Calculated properties

1. LaMgAg2 (No. 225): r²SCAN ρ 6.65 g cm⁻³, energy relative to competing phases 24 meV atom⁻¹, atomisation energy per atom 3.10 eV per atom, DOS at the Fermi level 1.10 per eV per atom